Crystal; Space group; System; Method; Result
C₁₀H₉NO₂; P2₁, no. 4; under 2 GPa pressure; r2SCAN+D3(BJ); "maximum distance from O to its first-shell neighbors 1.215 Å; volumetric change -10.77 %"
ordered MoOI₀.₅Cl₃.₅; P1, no. 1; +1.5% isotropic strain within the (100) plane; r2SCAN+rVV10; "maximum distance from O to its first-shell neighbors 1.697 Å; strain along the (100) plane normal -0.551 %"
C₁₄H₈O₂; P2₁/c, no. 14; under 1.5 GPa pressure; HSE06+D3; "maximum distance from O to its first-shell neighbors 1.224 Å; volumetric change -8.989 %"
alpha-MnSO₄; -; -1.2% isotropic strain within the (001) plane; r²SCAN; "maximum distance from O to its first-shell neighbors 1.498 Å; strain along the (001) plane normal 1.266 %"